DFT results

We ran PBEsol+D3(BJ) on the neutral Ge vacancy (V(Ge)) in α-quartz germanium dioxide (27-atom host supercell) and found that its net spin magnetisation per cell is 4 μB and its highest spin magnetic moment among all atomic sites is 0.618 μB.
When the neutral Br vacancy (V(Br)) in a sheet of TiPBr (36-atom host supercell) is calculated with DFT-LDA (remark: doubtful), the net spin magnetisation per cell is 0.500 μB and the highest spin magnetic moment among all atomic sites is 0.052 μB.
We ran DFT (PBE) on a neutral Li antisite on the Zn site (Li(Zn)) in Li4Zn4As3P in P-43m (24-atom host supercell) (remark: doubtful) and found that its net spin magnetisation per cell is 0.374 μB and its highest spin magnetic moment among all atomic sites is 0.063 μB.
When Li substituting for Mg in CaMgF4 in Cmmm (1 in 4) is calculated with revPBE+D3(BJ), the net spin magnetisation per cell is 1 μB and the highest spin magnetic moment among all atomic sites is 0.187 μB.
When a Ge atom occupying a B lattice site (Ge(B)) in AlBN2 in P3m1 (site fraction 1/9) is calculated with AM05, the net spin magnetisation per cell is 0.969 μB and the highest spin magnetic moment among all atomic sites is 0.246 μB.
When Sb substituting for Te in a sheet of MoSTe (8.33% Sb) is calculated with DFT (PBE) (remark: doubtful), the net spin magnetisation per cell is 0.498 μB and the highest spin magnetic moment among all atomic sites is 0.048 μB.
We ran r2SCAN meta-GGA on a N atom occupying an O lattice site (N(O)) (next to 1 Hf and 1 Zr) in ordered Hf0.25Zr0.75O2 in I-42m (site fraction 1/16) (remark: doubtful) and found that its net spin magnetisation per cell is 1 μB.
We ran DFT (PBE) on a Ga atom occupying a Zn lattice site (Ga(Zn)) (site 3 of 5) in CdZn5S6 in P3m1 (site fraction 1/15) (remark: doubtful: the moment doesn't fit the electron count, so bands are partly filled on this k-mesh) and found that its net spin magnetisation per cell is 0.875 μB and its highest spin magnetic moment among all atomic sites is 0.242 μB.
We ran DFT (PBEsol) on C substituting for N (site 1 of 3) in Sc3In2N5 in R-3m (20% C) (remark: doubtful) and found that its net spin magnetisation per cell is 0.000 μB and its highest spin magnetic moment among all atomic sites is 0.000 μB.
When a P atom occupying a Si lattice site (P(Si)) (site 2 of 2) in Ge5Si in P3m1 (site fraction 1/6) is calculated with DFT (PBEsol) (remark: doubtful), the net spin magnetisation per cell is 0.359 μB and the highest spin magnetic moment among all atomic sites is 0.026 μB.
We ran DFT (PBEsol) on the neutral Zn vacancy (V(Zn)) in zinc germanium nitride in R3m (-0.8% biaxial epitaxial strain on (0001) (ordered-phase indexing), 28-atom simulation cell) (remark: doubtful) and found that its net spin magnetisation per cell is 0.222 μB and its highest spin magnetic moment among all atomic sites is 0.023 μB.
When a Bi atom occupying a Te lattice site (Bi(Te)) (site 3 of 3) in CdZnSeTe in P3m1 (site fraction 1/9) is calculated with DFT (PBE) (remark: doubtful: the moment doesn't fit the electron count, so bands are partly filled on this k-mesh), the net spin magnetisation per cell is 0.555 μB and the highest spin magnetic moment among all atomic sites is 0.061 μB.
We ran LAK on a Ce atom occupying a La lattice site (Ce(La)) in hexagonal lanthanum oxide (site fraction 1/12) and found that its net spin magnetisation per cell is 1 μB and its highest spin magnetic moment among all atomic sites is 0.963 μB.
We ran r2SCAN meta-GGA on a C atom occupying a P lattice site (C(P)) (site 2 of 3) in a sheet of silicon phosphide (site fraction 1/18) (remark: doubtful) and found that its net spin magnetisation per cell is 1 μB and its highest spin magnetic moment among all atomic sites is 0.286 μB.
When an In atom occupying a Cd lattice site (In(Cd)) (site 2 of 2) in MgCd2S3 in P6_3mc (site fraction 1/12) is calculated with DFT (PBE) (remark: doubtful: the moment doesn't fit the electron count, so bands are partly filled on this k-mesh), the net spin magnetisation per cell is 0.778 μB and the highest spin magnetic moment among all atomic sites is 0.140 μB.
We ran BLYP on the neutral La vacancy (V(La)) in RbLaS2 in R-3m (28-atom host supercell) and found that its net spin magnetisation per cell is 3 μB and its highest spin magnetic moment among all atomic sites is 0.234 μB.
We ran DFT-LDA on Sb substituting for Se (site 1 of 2) in Cd5S3Se2 in R3m (16.7% Sb) (remark: doubtful) and found that its net spin magnetisation per cell is 0.000 μB and its highest spin magnetic moment among all atomic sites is 0.000 μB.
When a neutral native N interstitial (N(i)) in alpha-germanium nitride (28-atom host supercell) is calculated with DFT (PBE), the net spin magnetisation per cell is 1 μB and the highest spin magnetic moment among all atomic sites is 0.428 μB.
We ran DFT-LDA on a Sb atom occupying a S lattice site (Sb(S)) in In3GaSe3S in P3m1 (at a (0001) biaxial strain of -3% (ordered structure's axes), site fraction 1/4) (remark: doubtful) and found that its net spin magnetisation per cell is 0.292 μB and its highest spin magnetic moment among all atomic sites is 0.046 μB.
We ran DFT (PBE) on Sn substituting for Al (site 3 of 3) in GaAl3B2N6 in Cm (1 in 9) and found that its net spin magnetisation per cell is 1 μB and its highest spin magnetic moment among all atomic sites is 0.126 μB.
We ran PBE+D3(BJ) on Sb substituting for Se (site 3 of 3) in Hf2ZrS3Se3 in P3m1 (1 in 12) (remark: doubtful: the moment doesn't fit the electron count, so bands are partly filled on this k-mesh) and found that its net spin magnetisation per cell is 0.556 μB and its highest spin magnetic moment among all atomic sites is 0.115 μB.
When the neutral Zn vacancy (V(Zn)) (site 1 of 2) in BeZn3O4 in I-42m (32-atom host supercell) is calculated with BLYP, the net spin magnetisation per cell is 1.997 μB and the highest spin magnetic moment among all atomic sites is 0.362 μB.
We ran r2SCAN meta-GGA on a neutral H interstitial in Al3BN4 in P-42m (under +2.4% of biaxial strain in the (001) plane, 32-atom cell) and found that its net spin magnetisation per cell is 1 μB and its highest spin magnetic moment among all atomic sites is 0.211 μB.
We ran DFT (PBEsol) on a Mg atom occupying a Zn lattice site (Mg(Zn)) in CoZnO3 in R-3 (site fraction 1/8) and found that its net spin magnetisation per cell is 8 μB and its highest spin magnetic moment among all atomic sites is 0.684 μB.
When a N atom occupying an O lattice site (N(O)) (4-fold site) in Pt3PO4F3 in R3 (12.5% N doping) is calculated with RPBE, the net spin magnetisation per cell is 1 μB and the highest spin magnetic moment among all atomic sites is 0.148 μB.
We ran DFT (PBEsol) on the neutral Sc vacancy (V(Sc)) in ordered Sc0.5In0.5N in R-3m (28-atom host supercell) (remark: doubtful) and found that its net spin magnetisation per cell is 0.299 μB and its highest spin magnetic moment among all atomic sites is 0.021 μB.
We ran PBE+D3 on a Zn atom occupying a Cu lattice site (Zn(Cu)) in Cu2AlGaO4 in P-3m1 (site fraction 1/8) (remark: doubtful) and found that its net spin magnetisation per cell is 0.000 μB and its highest spin magnetic moment among all atomic sites is 0.000 μB.
When Cd substituting for Bi in K3BiO3 in P213 (1 in 4) is calculated with PBE+D3(BJ), the net spin magnetisation per cell is 1 μB and the highest spin magnetic moment among all atomic sites is 0.279 μB.
When a Ca atom occupying a Sr lattice site (Ca(Sr)) in Sr2TiFeO6 in Fm-3m (site fraction 1/8) is calculated with HSE06 hybrid DFT, the net spin magnetisation per cell is 16 μB and the highest spin magnetic moment among all atomic sites is 3.533 μB.
We ran r2SCAN meta-GGA on a Se atom occupying a Cl lattice site (Se(Cl)) in cubic strontium chloride (25% Se doping) and found that its net spin magnetisation per cell is 1 μB and its highest spin magnetic moment among all atomic sites is 0.474 μB.
We ran DFT-LDA on an O atom occupying a N lattice site (O(N)) in willemite-II silicon nitride (site fraction 1/16) (remark: doubtful) and found that its net spin magnetisation per cell is 0.000 μB and its highest spin magnetic moment among all atomic sites is 0.000 μB.
We ran DFT (PBE) on a Ga atom occupying a Ge lattice site (Ga(Ge)) in ordered Ge0.5Si0.5O2 in P2_12_12 (site fraction 1/4) (remark: doubtful: the moment doesn't fit the electron count, so bands are partly filled on this k-mesh) and found that its net spin magnetisation per cell is 0.874 μB and its highest spin magnetic moment among all atomic sites is 0.090 μB.